First-principles data

Calculations on monoclinic Ca3AlP3 in P2_1/c, No. 14 with r²SCAN yield an EFG Vzz (Al) of 2.01 ×10²¹ V/m², a η of the EFG at Al of 0.44, a magnitude of the Al quadrupole coupling constant of 7.13 MHz and an Al NQR frequency ν_NQR (highest line) of 2.07 MHz.
Calculations on tetragonal Ti5Ir4Pd in P4/mmm, No. 123 with r²SCAN yield a maximum ρλ over the transport axes of 22.6 ×10⁻¹⁶ Ω m².
Calculations on tetragonal ordered CaCu2Sn1.5Ge0.5 in P-4m2, No. 115 with r²SCAN yield an average Bader volume of Ca of 14.7 Å^3, an average Bader volume of Cu of 17.6 Å^3, an average Bader volume of Sn of 26.3 Å^3 and an average Bader volume of Ge of 22.5 Å^3.
Calculations on tetragonal MgHf2Ni2 in P4/mbm, No. 127 with r²SCAN yield a N(EF) including spin-orbit coupling of 0.65 per eV per atom and an E_coh (SOC) of 4.96 eV per atom.
With r²SCAN, we obtain for monoclinic Zn11GaSn in C2/m, No. 12 an absorption cross section per particle volume (C_abs/V) for a small sphere immersed in water, 400 to 700 nm of 3.8 μm²/μm³ and an absorption cross section per particle volume (C_abs/V) for a small sphere immersed in water, 700 to 1350 nm of 1.0 μm²/μm³.
With r²SCAN, we obtain for NbPtGa2 in P4/mmm a Ga 4p electron count per atom (filled states) of 2.1 and a DOS-weighted average of E − EF over occupied Ga 4p states of -4.21 eV.
With r²SCAN, we obtain for tetragonal Ca3ScAg4 in P4/mmm, No. 123 an elastic modulus c11 of 69.8 GPa, an elastic modulus c12 of 40.2 GPa, an elastic modulus c13 of 35.9 GPa, an elastic modulus c33 of 69.3 GPa, an elastic modulus c44 of 19.2 GPa and an elastic modulus c66 of 26.8 GPa.
Calculations on cubic Na2PtH6 in Fm-3m, No. 225 with r²SCAN yield an average electron effective mass of 0.43 mₑ.
With r²SCAN, we obtain for cubic Ni6Ga2H in Fm-3m, No. 225 a H 1s electron count per atom (filled states) of 1.3 and a DOS-weighted average of E − EF over occupied H 1s states of -8.09 eV.
With r²SCAN, we obtain for orthorhombic Ta3O2 in Aem2, No. 39 an average Bader volume of Ta of 15.1 Å^3 and an average Bader volume of O of 12.9 Å^3.
With r2SCAN+U, we obtain for trigonal CsRbWF6 in P-31c, No. 163 an average electron effective mass of 44.00 mₑ.
Calculations on hexagonal LiAtO3 in P6_3, No. 173 with r2SCAN shifted to the HSE06 gap + SOC yield a zero-frequency electronic refractive index of 2.27, an ion-clamped dielectric constant of 5.15, an optical constant n at 589 nm of 2.39, an optical anisotropy Δn in the long-wavelength limit of 0.210, a birefringence at 589 nm of 0.252 and a reciprocal dispersive power of 13.
Calculations on monoclinic BaCu2F6 in C2/m, No. 12 with r2SCAN+U yield a formation enthalpy of -2.64 eV per atom.
Calculations on monoclinic SrSc2Se4 in P2/m, No. 10 with r2SCAN + SOC yield a SOC-induced valence-band spin splitting of 0.00 meV, a valence-band spin-splitting strength αv of 0.00 eV Å, a magnitude of the conduction-band spin splitting of 0.00 meV and a coefficient α of the linear-in-k spin splitting in the conduction band of 0.00 eV Å.
Calculations on cubic CuCo4AlSe8 in F-43m, No. 216 with r²SCAN yield a bulk elastic modulus of 98 GPa.
Calculations on monoclinic CuScSnS3 in P2_1/m, No. 11 with r2SCAN + SOC yield an electronic band gap at the r2SCAN+SOC level of 1.02 eV.
Calculations on monoclinic ZrTiC in C2/m, No. 12 with r²SCAN yield a bulk elastic modulus of 128 GPa.
With r²SCAN, we obtain for orthorhombic LaPd in Pnma, No. 62 an elastic modulus c11 of 90.5 GPa, an elastic modulus c12 of 61.5 GPa, an elastic modulus c13 of 53.1 GPa, an elastic modulus c22 of 90.9 GPa, an elastic modulus c23 of 70.6 GPa and an elastic modulus c33 of 99.1 GPa.
With r²SCAN, we obtain for Mg2Pd6Pt in P42/mnm a total spin mag. moment incl. SO coupling of 0.50 μB per formula unit.
Calculations on monoclinic K2TlF3 in C2/m, No. 12 with HSE yield a calculated energy gap of 4.96 eV.
With r²SCAN, we obtain for monoclinic La8YMg2 in C2/m, No. 12 a N_5d(EF) of La in states/(eV·La atom) of 1.10, a N_4f(EF) of La in states/(eV·La atom) of 0.11 and a N_4d(EF) of Y in states/(eV·Y atom) of 0.88.
With r²SCAN, we obtain for Ba4HfN4 in P-1 an energy offset between the first and second valence bands of 0.21 eV.
Calculations on tetragonal MnRh5Ga4 in P4/mmm, No. 123 with r²SCAN yield a Mn 3d electron count per atom (filled states) of 5.5, a DOS-weighted average of E − EF over occupied Mn 3d states of -2.83 eV, a Rh 4d electron count per atom (filled states) of 8.4, a DOS-weighted average of E − EF over occupied Rh 4d states of -3.03 eV, a Ga 4s electron count per atom (filled states) of 1.0 and a DOS-weighted average of E − EF over occupied Ga 4s states of -8.10 eV.
With r2SCAN+rVV10, we obtain for monoclinic CsCoUSe3 in P2_1/m, No. 11 a largest on-site spin moment (sphere-integrated) of 2.18 Bohr magnetons.